Calculated properties

- rutile TiO2 with 2 Ga for Ti and 1 W for Ti in 16 formula units, lowest arrangement found, stress-free, space group Fmm2, the ideal rutile cell's axes a ≤ b: r²SCAN+rVV10 (remark: not checked against measurements; undoped rutile TiO2 comes out much too soft; includes local shifts around the defects) mean polar displacement of Ti along a 0.000 Å, mean polar displacement of Ti along b 0.000 Å, mean polar displacement of Ti along c 0.011 Å
- ordered Hf0.5Zr0.5O2 (Pc, #7), strontium–nitrogen defect pair (SrHf–NO), polar orthorhombic phase, Hf and Zr in alternate (001) planes, charge +1, on the O site with 2 Hf at 2.04 to 2.13 Å and 1 Zr at 2.17 Å, atom: N with 2 O at 1.46 to 1.47 Å, 1 Zr at 2.20 Å, 1 Sr at 2.41 Å and 1 Hf at 2.54 Å, part of the defect: HSE06 ΔSCF on r²SCAN geometries (remark: such values missed their lab check) core-level N 1s binding-energy shift (relative to N on O's site at charge -1) 5.88 eV
- NH2O⁻ attack on a GeH2(OH)-SiH3 cluster representing SiGe with Ge–Si bond rupture in aqueous medium, plus 3 explicit H2O, etchant conc. 1 M, proceeding associatively: ωB97M-V/SMD//B3LYP-D4 (remark: this method missed its lab check; ωB97M-V's barriers for Ge and SiGe are far above those from measured etch rates) Gibbs energy barrier at 25 °C (largest rise from the reactants or any minimum reached first) 81.1 kJ/mol, log10 of the Eyring rate per bond in s⁻¹ (25 °C, 1 mol/L of etchant) -1.4, log10 of the second-order Eyring rate constant per bond in L mol⁻¹ s⁻¹ (25 °C, dilute limit) -1.4
- a regular C-C bond with added N near the interface of SiO2 on the polar faces of 4H-SiC (model 4), 1.1 Å into the 4H-SiC from interface 1, the Si face, (0001), of 4H-SiC against SiO2: HSE06 hybrid DFT (remark: one site in one model; shallow levels aren't counted; the passivant doesn't stay bonded at the defect; the defect moves or rebonds away from this site; includes a wider rearrangement of the stack) stable charge with the Fermi level at the VBM of 4H-SiC 1 e, stable charge with the Fermi level at the CBM of 4H-SiC -1 e
- hydrogen interstitial defect in amorphous In-W-Zn oxide of metal composition In:W:Zn = 3:1:2, S6 (155-atom structural model): DD-PBE0 (remark: a learned potential made the glass; the activation energy is too high, to judge by measurements on In-Ga-Zn oxides) long-range migration barrier from the deepest site (charge +1) 1.25 eV
- bixbyite indium sesquioxide (Ia-3, #206), iridium at the indium position (IrIn), S6-symmetry In site, charge +1, N↑ − N↓ = 1: r2SCAN meta-GGA on-site force constant of Ir (softest direction) 27.9 eV/Å², on-site force constant of Ir (intermediate direction) 38.4 eV/Å², on-site force constant of Ir (stiffest direction) 40.4 eV/Å²
- clean (101)-oriented anatase-type TiO2 surface, F atom (bonded to Cl) of intact adsorbed ClF3, adsorption density 0.86 nm⁻²: r²SCAN on r²SCAN+rVV10 geometries (remark: at best metastable, as a reacted form is lower; less sure, as electrons probably drifted into a level that the hole pulls down) Bader charge of F (with the core hole, counting its charge) 0.11 e, adsorbate's gain of Bader electrons with the core hole (which overstates the charge transfer) 0.47
- dinickel silicide (Pnma, #62), He bound to the Si vacancy, nearest neighbors of He: 10 Ni: r²SCAN+rVV10 on rescaled r²SCAN geometries (remark: not checked against measurements) binding energy of interstitial He to the vacancy (positive if they attract, without zero-point energy) 2.73 eV, binding energy of interstitial He to the vacancy (positive if they attract, with zero-point energy from r2SCAN) 2.78 eV
- protolytic elimination of HCl from Zr(CH3O)Cl3 + CH3OH to form Zr(CH3O)2Cl2 in the gas phase: transition-state theory with Eckart tunneling on r²SCAN-D4//ωB97X-D3(BJ) (remark: the same calculation in ωB97M-V missed its lab check on rates) log10 of the rate constant in cm³ molecule⁻¹ s⁻¹ (100 °C, high-pressure limit) -14.1, log10 of the rate constant in cm³ molecule⁻¹ s⁻¹ (200 °C, high-pressure limit) -14.1, log10 of the rate constant in cm³ molecule⁻¹ s⁻¹ (300 °C, high-pressure limit) -14.1, log10 of the rate constant in cm³ molecule⁻¹ s⁻¹ (400 °C, high-pressure limit) -14.0
- P21/c ZrO2 with 12.5% of the cations replaced by Eu, charge-balanced by O vacancies at 3.12% site concentration, zero stress, one Zr28Eu4O62 special quasirandom structure (SQS): DFT-LDA (remark: not checked against measurements) mean optical permittivity 5.14
- wurtzite gallium(III) nitride, fluorine–fluorine defect pair (F_{i}–F_{i}), charge -1, Cs symmetry, atom: the defect's F with the shorter distance to its nearest Ga, with 3 Ga and 1 N as neighbours: r2SCAN meta-GGA on-site force constant (stiffest axis, with all other atoms held) 16.8 eV/Å², on-site force constant (middle axis, with all other atoms held) 9.41 eV/Å², on-site force constant (softest axis, with all other atoms held) 6.28 eV/Å²
- clean Cu(111) surface, surface Cu atom (bonded to H and 9 Cu, and to Al of the adsorbate; 0.1 Å above the adsorbate-free surface's top heavy atom; one of 2 alike) beside intact adsorbed AlH3(NMe3), adsorption density 1.14 nm⁻²: r²SCAN ΔSCF on r²SCAN+rVV10 geometries (remark: its lab check passed, but had no case like this; at best metastable, as a reacted form is lower) core-level Cu 2p3/2 binding energy (from the Fermi level, calibrated to one measured line) 933.25 eV, core-level Cu 2p3/2 binding-energy shift (relative to the substrate's own line) 0.45 eV, initial-state part of the Cu 2p3/2 shift (relative to the substrate's own line) 0.63 eV, final-state (screening) part of the Cu 2p3/2 shift (relative to the substrate's own line) -0.18 eV
- gas-phase abstraction from Sn(CH3)4 by atomic bromine to form Sn(CH2)(CH3)3 and HBr: r²SCAN-D4 on a saddle from the learned potential OrbMol-v2 (remark: not checked against measurements; DFT didn't confirm this saddle) transition-state electronic energy relative to the separated reactants (doublet path) 7.9 kJ/mol
- an O vacancy with added 2 H near the interface of amorphous La2O3 on amorphous SiO2, 1.6 Å into the amorphous SiO2 from interface 1: r2SCAN meta-GGA (remark: one site in one model; the passivant doesn't stay bonded at the defect; the defect moves or rebonds away from this site; an unsure charge correction; its depth differs with its charge; the same calculation in HSE06 missed its lab check) transition level above valence band of amorphous La2O3 (+4/0) 2.10 eV
- Mo on the Ni site at the (101) twin boundary in MnP-type NiSi, with 0.99 solute atoms per square nanometre: r²SCAN + Landauer transport (remark: this method missed its lab check on pure metals' clean boundaries; a lower structure may exist; what a magnetic solute adds depends strongly on the functional; the functionals differ on the solute's moment; may not be converged) specific resistance added to the clean boundary's 0.15 fΩ m², specific resistance 1.83 fΩ m², mean electron reflection probability 53.3 %, Landauer conductance per area 0.2914 ×10¹⁵ S/m²
- gallium zinc oxide (amorphous, 1 Ga per 1 Zn), O atom (of a hydroxyl; neighbours Zn at 1.99 Å (which has 4 O), Zn at 2.03 Å (4 O), Zn at 2.10 Å (4 O); H at 1.007 Å; 1.01 Å from the defect) at interstitial H (charge -1; as a hydroxyl; nearest metals Zn at 2.4 Å, Zn at 2.4 Å, Zn at 2.5 Å, Zn at 2.6 Å and Ga at 2.7 Å): LAK ΔSCF on r²SCAN geometries (remark: a learned potential made the glass; metals trap two of the electrons; includes a lasting rearrangement of the glass; without the cell's charged background, about 0.2 eV higher per unit of positive charge) core-level O 1s binding-energy shift (relative to its element's mean in the defect-free film) 0.94 eV